Computed values

PtBaF<sub>6</sub> (R-3) by G0W0@HSE06 -> least direct gap by G0W0 from HSE06 7.45 eV, excess of the least direct gap over the band gap by G0W0 from HSE06 0.03 eV
BiCaLi (Pnma) by G0W0@HSE06 -> least direct gap by G0W0 from HSE06 1.51 eV, excess of the least direct gap over the band gap by G0W0 from HSE06 0.01 eV